First-principles data

With r²SCAN, we obtain for WNaSi2 (space group C2/m, no. 12) a volume of 19.5 Å³/atom.